DFT results

When ordered AgIn$_{0.5}$Ga$_{0.5}$S$_{2}$ (#82) (temperature: 300, mass of: In, mass: 65.4) is calculated with Boltzmann equation in the hybrid HSE06, with In's mass set to 65.4, the average κ$_{L}$ at room temperature (HSE06 BTE, one element's mass modified) is 1.32 W/mK, the maximum directional κ$_{lat}$ at room temperature from the phonon BTE with HSE06 force constants and an artificial mass for one element is 1.35 W/mK, the lattice thermal conductivity along the least conductive direction at room temperature (BTE, HSE06, atomic mass of one element changed) is 1.27 W/mK, the ratio of maximum to minimum directional lattice thermal conductivity at room temperature from the Boltzmann transport equation with HSE06 and a modified atomic mass for one element is 1.06, the mean lattice thermal conductivity κ$_{l}$ at room temperature from HSE06 Boltzmann transport, with all elements monoisotopic and one assigned a different mass is 1.33 W/mK and the average phonon linewidth-to-frequency ratio at room temperature from the HSE06 Boltzmann transport equation with the mass of one element altered is 3.68 %.
We ran Boltzmann equation in the hybrid HSE06, with V's mass set to 181 on VCa$_{3}$N$_{3}$ (#63) (temperature: 300, mass of: V, mass: 181.0) and found that its average κ$_{L}$ at room temperature (HSE06 BTE, one element's mass modified) is 6.45 W/mK, its maximum directional κ$_{lat}$ at room temperature from the phonon BTE with HSE06 force constants and an artificial mass for one element is 7.45 W/mK, its lattice thermal conductivity along the least conductive direction at room temperature (BTE, HSE06, atomic mass of one element changed) is 5.71 W/mK, its ratio of maximum to minimum directional lattice thermal conductivity at room temperature from the Boltzmann transport equation with HSE06 and a modified atomic mass for one element is 1.31, its mean lattice thermal conductivity κ$_{l}$ at room temperature from HSE06 Boltzmann transport, with all elements monoisotopic and one assigned a different mass is 6.49 W/mK and its average phonon linewidth-to-frequency ratio at room temperature from the HSE06 Boltzmann transport equation with the mass of one element altered is 1.78 %.
When Ga$_{2}$MnS$_{4}$ (#82) (temperature: 300, grain: 50, mass of: S, mass: 128.0) is calculated with Boltzmann equation in the hybrid HSE06, with S's mass set to 128 (remark: without scattering by spins), the average κ$_{L}$ at room temperature (HSE06 BTE, one element's mass modified) is 7.30 W/mK, the maximum directional κ$_{lat}$ at room temperature from the phonon BTE with HSE06 force constants and an artificial mass for one element is 8.75 W/mK, the lattice thermal conductivity along the least conductive direction at room temperature (BTE, HSE06, atomic mass of one element changed) is 6.58 W/mK, the ratio of maximum to minimum directional lattice thermal conductivity at room temperature from the Boltzmann transport equation with HSE06 and a modified atomic mass for one element is 1.33, the mean lattice thermal conductivity κ$_{l}$ at room temperature from HSE06 Boltzmann transport, with all elements monoisotopic and one assigned a different mass is 7.38 W/mK and the a-axis lattice thermal conductivity at room temperature (BTE, HSE06, atomic mass of one element modified) is 6.58 W/mK.